crystal; symmetry; case; theory; formation enthalpy [eV]
ordered W₀.₅Mo₀.₅Ge₀.₅Si₁.₅; P4/mmm, tetragonal; neutral Si vacancy (next to 4 Ge, 1 Mo, 1 Si and 4 W), 48-atom supercell, elemental reference states; PET-OMAD-S (machine-learned potential); 1.64